Formula, Space group, Theory, Result
SrCuBe2F8, C2/m, r2SCAN meta-GGA, effective hole mass parallel to b 6.6 m_0
CuAsS2, "Pnma, no. 62", r²SCAN+rVV10, effective hole mass parallel to b 0.40 m_0; effective hole mass parallel to a 1.7 m_0; mh* (∥ c) 3.6 m_0
SrSmInBr6, P-31c, r²SCAN+rVV10, in-plane (ab) hole effective mass 0.78 m_0; mh* (∥ c) 0.80 m_0
Sr2FeGaO5, "Cmc21, no. 36", r²SCAN+U, effective hole mass parallel to a 2.3 m_0; mh* (∥ c) 7.3 m_0; effective hole mass parallel to b 21 m_0
Na14Mg2O9, "P-3, no. 147", r2SCAN meta-GGA, in-plane (ab) hole effective mass 23 m_0
KNa2AsBr6, R3, r²SCAN+rVV10, in-plane (ab) hole effective mass 14 m_0; mh* (∥ c) 22 m_0
barium aluminum sulfide (BaAl2S4), "I422, no. 97", r²SCAN+rVV10, in-plane (ab) hole effective mass 2.2 m_0; mh* (∥ c) 1.7 m_0
Gd3IO8, Cmcm, r2SCAN meta-GGA, effective hole mass parallel to a 2.4 m_0; mh* (∥ c) 3.3 m_0; effective hole mass parallel to b 3.6 m_0
BaThV2O8, P-3m1, r2SCAN meta-GGA, in-plane (ab) hole effective mass 2.1 m_0; mh* (∥ c) 38 m_0
K2CaMgBr6, "P21/c, no. 14", r²SCAN+rVV10, m* of holes at 27° from the normal to (100) 6.6 m_0; hole mass along an axis tilted 8° from [10−1] 8.5 m_0; effective hole mass parallel to b 11 m_0
Ca2SiO4, C2, r2SCAN meta-GGA, m* of holes at 16° from the normal to (100) 3.7 m_0; hole effective mass at 16° from the c axis 20 m_0; effective hole mass parallel to b 21 m_0
K2NaZnB5O10, "C2/c, no. 15", r2SCAN meta-GGA, hole effective mass mh* at 3° from [100] 6.9 m_0; effective hole mass parallel to b 8.6 m_0; mh* (3° from c*) 47 m_0
PbMn3(PO4)3, "Imma, no. 74", r²SCAN+U, mh* (∥ c) 4.7 m_0; effective hole mass parallel to a 6.2 m_0
BiBr2Cl, "C2/m, no. 12", r²SCAN+rVV10, hole effective mass at 19° from the c axis 0.91 m_0; m* of holes at 19° from the normal to (100) 1.6 m_0; effective hole mass parallel to b 2.8 m_0
Sr2AgNpS5, "Cmc21, no. 36", r2SCAN meta-GGA, mh* (∥ c) 1.5 m_0; effective hole mass parallel to a 2.8 m_0; effective hole mass parallel to b 24 m_0
Sr2Te2S5, "P-1, no. 2", r²SCAN+rVV10, m* of holes at 12° from the normal to (100) 0.85 m_0; hole mass along an axis tilted 13° from [111] 1.8 m_0; hole mass along an axis tilted 15° from [01−1] 4.4 m_0